Simulation summary

## H/Si(100)-(2×1) with one H at each end of every dimer, reaction Si-H* + AlEt3 → Si-Et* + AlHEt2 (ligand's swap with surface hydrogen), in-plane supercell area of 1.18 nm²
r2SCAN+rVV10 results
length of the newly formed Si–C bond in the product: 1.90 Å